A top Al atom (originally bonded to 3 O) carrying 3 CF3COO (the surface has 3 H on its O atoms) on clean (0001) facet of α-Al2O3 (1.37 nm² surface cell) was studied in r2SCAN+rVV10 (remark: a state may be metastable), where its Bader charge of the Al atom equals 2.61 e, its total Bader charge of the ligands equals -2.72 e, its outward displacement Δz of the aluminum atom equals 1.13 Å, its minimum bond length of the Al atom to the surface equals 1.87 Å and its number of surface atoms still bonded to the Al atom equals 3.